PBEsol+DMFT run on Ti2Nb2CN3 (space group P4/mmm), (110) surface, 6.5 Å film finished: maximum long-time d-shell magnetic moment in the paramagnetic phase = 0.153 Bohr magnetons, max. instantaneous d moment = 1.609 Bohr magnetons, quasiparticle mass enhancement 1/Z = 1.131